Computed values

Crystal  Symmetry  Functional  Heat of formation [eV/atom]
CoMnO4  Pmc21  r2SCAN+U+rVV10  -1.28
TiVO4  Pc  r2SCAN+U+rVV10  -2.87
VMg5O6  C2/m  r2SCAN+U  -2.88
TaRbI6  R-3  r2SCAN+rVV10  -0.82
stannite InZn2CuS4  I-42m  HSE06+D3  -0.79
CuSrF4  I4/mcm  r2SCAN+U  -3.08
Sc4GeTe4  C2/m  r2SCAN  -1.33
GdAuZn2  Cmcm  PBEsol  -0.55
YSe2  C2/m  r2SCAN  -1.81
Mg4AuHg3  P4/mmm  r2SCAN  -0.32
CuHgSI  Pna21  r2SCAN  -0.29
PbMg15Zn8Se16S8  P1  r2SCANh  -1.29
Cu2CaSi  P2_1/c  r2SCAN  -0.31
orthorhombic VCaO3  -  PBEsol  -2.85
C6H12O  Pc  r2SCAN+rVV10  -0.27
Ba2SiS4  P2_1/m  r2SCAN+rVV10  -1.92
Bi6Y17SbO36  P1  r2SCANh  -3.03
Zn2PdTi3  Pmmm  r2SCAN  -0.35
spinel MgLu2Se4  -  r2SCAN  -1.93
cubic Laves phase Be2Cu  -  r2SCAN  -0.15
Sn8ZnBe7As16  I-4  r2SCANh  -0.26
Cu2YO4  C2/c  r2SCAN  -1.91
Zr5As2Te4  R-3m  r2SCAN+rVV10  -1.17
Ca7Au3  Pbca  r2SCAN  -0.59
Y3Se2  Pnma  r2SCAN  -1.53
Ga7Cu5Sr  Imm2  r2SCAN  -0.20
PdYTm  Pnma  r2SCAN  -0.67
Bi6Ni10Sr  Pnma  r2SCAN  0.07
NbHoGe  P4/nmm  r2SCAN  -0.76
TaTi5C3  C2/m  r2SCAN  -0.72
Tl3AsSe3  R3m  r2SCAN  -0.38
Cd2TeS  Cm  r2SCAN+rVV10  -0.63